crystal & system & theory & remark & result \\
\hline
c-[C(CHC)CCCHCHCH]* → CCHCHCHC(C)CHC* on Ru(0001) & - & r2SCAN+rVV10//rev-vdW-DF2 & not checked against measurements & reaction energy for separately adsorbed reactants and products -0.38 eV \\
the reaction W((CH3)3CN)2(N(CH3)2)2* → W((CH3)3CN)2(CH3NCH2)(N(CH3)2)* + H* on W(110) & - & r2SCAN+rVV10//rev-vdW-DF2 & this method puts whole depositions too far uphill & reaction energy for separately adsorbed reactants and products -1.29 eV \\
the reaction Ni(CH2CHCH2)* → Ni(CH2CHCH)* + H* on Ni-terminated δ-Ni2Si(100) (axes b < a < c) & - & r2SCAN+rVV10//rev-vdW-DF2 & this method puts whole depositions too far uphill & reaction energy for separately adsorbed reactants and products 0.52 eV \\
surface reaction SiHF(a) → SiH(a) + F(a) on the Si termination of hexagonal MoSi₂(101̄1) & - & optB88-vdW//rev-vdW-DF2 & not checked against measurements & reaction energy for separately adsorbed reactants and products -0.09 eV \\
amorphous Al₂O₃ surface bearing 7.2 OH groups per nm² & reaction O-H* + benzaldehyde → O-(benzaldehyde·H)*, 1.11 nm² supercell & r2SCAN+rVV10 & not checked against measurements; one patch of a glass that a learned potential made; other bonds change too; the path is probably at a poor site; the slab has a lower form & ΔE_rxn (separated reactants → adsorbed products, surface annealed) -0.97 eV \\
reaction Ti(N(CH3)2)(NH3)(Cp)* → Ti(N(CH3)2)(NH2)(Cp)* + H* on N/Ti-terminated TiN(100) & - & RPBE//rev-vdW-DF2 & this method puts whole depositions too far uphill & reaction energy for separately adsorbed reactants and products -0.76 eV \\
reaction Ir(Cp)* + H* → Ir* + CpH* on Ir(111) & - & rev-vdW-DF2 & this method puts whole depositions too far uphill & reaction energy for separately adsorbed reactants and products 0.94 eV \\
amorphous TiO₂ surface bearing 4.1 OH groups per nm² & reaction O-H* + Hf(MeCp)2Me(OMe) → O-Hf(MeCp)2(OMe)* + CH4 (Hf(MeCp)2Me(OMe) = methoxo(methyl)bis(methylcyclopentadienyl)hafnium), 1.46 nm² supercell & HSE06-D3(BJ)//r2SCAN+rVV10 & not checked against measurements; one patch of a glass that a learned potential made & reaction energy before product desorption, relative to the separated reactants -3.41 eV; ΔE, separated reactants → separated products -3.05 eV; desorption energy of the gaseous by-product 0.35 eV \\